At the GGA-PBEsol level, the manganese impurity atom on the (110) facet of Mo in #229 (stepped (5 4 -1) surface without reconstruction, 11.5 Å terraces, steps parallel to [1-11], one first-layer Mo at the bottom of the step replaced by Mn every 8.1 Å along the step) (remark: converged only to about 0.04 eV) shows a work function change relative to the clean surface of -0.01 eV.
At the transition-state theory on r²SCAN-D4//PBE0-D3(BJ) level, the gas-phase reaction TeHCl → Te + HCl (remark: not checked against measurements; the products need a change of spin) shows a decadic logarithm of k∞ in s⁻¹ at a temperature of 200 °C of -3.2, a decadic logarithm of k∞ in s⁻¹ at a temperature of 300 °C of -0.3 and a decadic logarithm of k∞ in s⁻¹ at a temperature of 400 °C of 1.7.